First-principles data

1. Bi12AuTa3O28 (P1), element: H: HSE06 hybrid DFT average binding energy of interstitial H 1.77 eV, volumetric strain ΔV/V0 due to filling with H 4.9 %, theoretical energy gap Eg of the hydrogen-filled host 1.19 eV
2. AsP3S6 (Pc), element: H: HSE06+D3 average binding energy of interstitial H -0.38 eV, volumetric strain ΔV/V0 due to filling with H 7.2 %, theoretical energy gap Eg of the hydrogen-filled host 2.38 eV